First-principles data

At the MACE-MPA-0 (machine-learned potential) level, ordered In₁.₅Al₀.₅O₃ (space group R3, No. 146) shows a stiffness matrix element C44 of 71.91 GPa.